Calculated properties

| formula | space group | system | functional | density of states within about 0.2 eV of the Fermi energy [states/eV per atom] |
|---|---|---|---|---|
| Ba2N2F | C2/c, #15 | - | r2SCAN meta-GGA | 0.369 |
| Au2Ag (100) | Cmcm, #63 | t_film = 10.2 Å | r2SCAN meta-GGA | 0.269 |